Calculated properties

crystal	case	method	remark	result
amorphous HfO2 on amorphous In3GaZn2O8	Hf atom (bonded to 6 O at 2.04 to 2.20 Å; 2.4 Å from the defect's centre; 1.3 Å into the amorphous HfO2 from the interface) at an O vacancy (charge 0; 0.7 Å into the amorphous In3GaZn2O8 from the interface) in a stack	PBEsol ΔSCF on HSE06 geometries	atoms' shifts narrowly missed their lab check; one small model of the interface; the frozen core made Hf's shifts 21% too large in test molecules	core-level Hf 4f binding-energy shift (relative to the same atom without the defect) -0.06 eV; initial-state part of the Hf 4f shift (relative to the same atom without the defect) 0.04 eV; final-state (screening) part of the Hf 4f shift (relative to the same atom without the defect) -0.10 eV
the reaction CHC(O)O* → CHCO* + O* on Ir(100)	-	harmonic transition-state theory on r2SCAN+rVV10//rev-vdW-DF2	the same calculation in rev-vdW-DF2 missed its lab check on barriers; no saddle was found on the path	log10 of the forward rate constant in s⁻¹ (200 °C) 8.0; log10 of the forward rate constant in s⁻¹ (300 °C) 9.2; log10 of the forward rate constant in s⁻¹ (400 °C) 10.1; log10 of the backward rate constant in s⁻¹ (300 °C, per site at unit coverages) 9.3